First-principles data

r²SCAN+rVV10 predicts that a loss peak (mostly the Si-O stretch of O bonded to two Si) in the infrared difference spectrum (after less before, reacting groups only, field normal to the surface, 20 cm-1 line width) of the step O-SiH3* + H2O → O-SiH2(OH)* + H2 (earlier: SiH3(NiPr2) binds at O-H and loses NiPr2 as HNiPr2) on α-cristobalite SiO2(101) with 4.9 single silanols per nm² (1.6 nm² cell) (remark: not checked against measurements; the product may have lower forms) has a decrease in IR intensity per cell (single-line equivalent, matched by peak height) of 180 km/mol.
r²SCAN+rVV10 gives a loss peak (mostly the N-H stretch of weakly hydrogen-bonded NH bonded to two Si) in the infrared difference spectrum (after less before, reacting groups only, field normal to the surface, 20 cm-1 line width) of the step N-H* + MoF6 → N-MoF5* + HF on β-Si₃N₄(0001) covered with NH₂ (6.0 nm⁻²) and NH (6.0 nm⁻²) (1.5 nm² surface cell) (remark: not checked against measurements; the product may have lower forms) a decrease in IR intensity per cell (single-line equivalent, matched by peak height) of 22 km/mol.